Calculated properties

r2SCAN+rVV10 gives a Pca2_1 Hf0.5Zr0.5O2 (100) slab in vacuum (6 cation layers) (polar axis c, Hf and Zr in alternate planes, 1×2 cell, bare, doped with 1 N for O and 1 F for O per 51 Å² cell, dopants in the middle layers) (remark: not checked against measurements; the doped film is only metastable) an average number of cations coordinated to F of 3, a mean F bond distance of 2.270 angstrom, an average q_Bader(F) of -0.82 e, an average number of cations coordinated to N of 4, a mean N bond distance of 2.120 angstrom and an average q_Bader(N) of -1.66 e.